Computed values

* Si on Hf's site in a stack of monoclinic HfO2(001) between TiN(111) electrodes, 2.4 Å from the electrode's outer plane at interface 1, at a site bonded to 6 O, 6.3×10¹³ per cm²: r2SCAN (remark: one site in one model; the defect moves or rebonds away from this site) number of electrons transferred from the defect to the electrode (Bader) -0.09, length of the shortest bond formed by the Si atom, with O 1.660 Å, silicon Bader charge 1.66 e
* Si_Ta in the TiN(001)/a-Ta2O5/TiN(001) stack with 5.2 excess O per nm², 2.7 Å from the outermost electrode layer at interface 1, site with 1 N + 6 O nearest neighbours, areal density 8.6×10¹³ cm⁻²: LAK (remark: one site in one model) number of electrons transferred from the defect to the electrode (Bader) -0.50, silicon Bader charge 3.35 e